Computed values

MoF6 adsorbed on Mo(321) precovered with 10.8 F per nm² (1.11 nm² cell) was studied in rev-vdW-DF2 (remark: it may split as it lands), where its net adsorbate charge (Bader partitioning of the electron density) equals -0.79 e, its change in work function due to adsorption equals 0.73 eV and its highest adsorbate normal-mode frequency (harmonic approximation) equals 704 cm⁻¹. SiH3SiH2SiH2 adsorbed on Ru/Si-terminated CsCl-type RuSi(110) precovered with 2.1 tmm per nm² (0.97 nm² cell, tmm: trimethylenemethane) was studied in rev-vdW-DF2 (remark: the surface itself rearranges; an adsorbate has partly split), where its net adsorbate charge (Bader partitioning of the electron density) equals 0.58 e, its change in work function due to adsorption equals 0.18 eV and its highest adsorbate normal-mode frequency (harmonic approximation) equals 2100 cm⁻¹. Within rev-vdW-DF2, COOH adsorbed on the (111) face of iridium with an existing adlayer of 1.9 EtCp/nm² (surface cell area 1.61 nm²) is found to have a net adsorbate charge (Bader partitioning of the electron density) of -0.34 e, a change in work function due to adsorption of 0.17 eV and a highest adsorbate normal-mode frequency (harmonic approximation) of 3518 cm⁻¹. Within rev-vdW-DF2, COOH(ads) on Rh(111) precovered with cyclopentadienyl (Cp) groups at 1.3 per nm² (surface cell area 1.57 nm²) is found to have a net adsorbate charge (Bader partitioning of the electron density) of -0.32 e, a change in work function due to adsorption of 0.12 eV and a highest adsorbate normal-mode frequency (harmonic approximation) of 3518 cm⁻¹. Within rev-vdW-DF2, atomic H adsorbed on Al/Rh-terminated RhAl(110) precovered with 5.9 Cl per nm² (1.01 nm² cell) is found to have a net adsorbate charge (Bader partitioning of the electron density) of -0.37 e, a change in work function due to adsorption of 0.02 eV and a highest adsorbate normal-mode frequency (harmonic approximation) of 1112 cm⁻¹. Within r²SCAN+rVV10, C2H4 on the 2×1 reconstructed Si(100) surface terminated by one F per dimer atom (0.85 intact molecules per nm²) (remark: at best metastable, as a reacted form is lower in r2SCAN+rVV10) is found to have a Bader net charge on the adsorbed molecule or its fragments of 0.04 e and a vacuum level shift upon adsorption of -0.15 eV. Within rev-vdW-DF2, Al(C2H5) surface species on a NiAl(100) slab with aluminum termination is found to have a net adsorbate charge (Bader partitioning of the electron density) of 0.27 e, a ΔWF on adsorption, 1.0 nm² per adsorbate of 0.16 eV and a highest adsorbate normal-mode frequency (harmonic approximation) of 2983 cm⁻¹. atomic hydrogen on the Ni-terminated (100) surface of δ-Ni2Si (lattice axes b < a < c), precovered with 1.9 Cl atoms per nm² (surface cell area 1.05 nm²) was studied in rev-vdW-DF2, where its net adsorbate charge (Bader partitioning of the electron density) equals -0.20 e, its change in work function due to adsorption equals 0.04 eV and its highest adsorbate normal-mode frequency (harmonic approximation) equals 1362 cm⁻¹. EtOH adsorbed on bare amorphous HfO2 (0.84 intact molecules per nm²) was studied in r²SCAN+rVV10 (remark: one small patch, and a learned potential made the glass; at best metastable, as a reacted form is lower in r2SCAN+rVV10), where its Bader net charge on the adsorbed molecule or its fragments equals 0.01 e and its vacuum level shift upon adsorption equals -0.50 eV. CHC/NiSi2(111) (Si-terminated, Si precoverage 15.6 nm⁻²) (surface cell area 1.15 nm²) was studied in rev-vdW-DF2 (remark: the surface itself rearranges; the layer rearranges into a lower form than its reference), where its net adsorbate charge (Bader partitioning of the electron density) equals -0.80 e, its change in work function due to adsorption equals -0.46 eV and its highest adsorbate normal-mode frequency (harmonic approximation) equals 3367 cm⁻¹. Within rev-vdW-DF2, Co(acac)3 adsorbed on Si-terminated CoSi2(111) precovered with 4.0 I per nm² (1.49 nm² cell, acac: acetylacetonate) is found to have a net adsorbate charge (Bader partitioning of the electron density) of -0.08 e, a change in work function due to adsorption of -0.26 eV and a highest adsorbate normal-mode frequency (harmonic approximation) of 3113 cm⁻¹.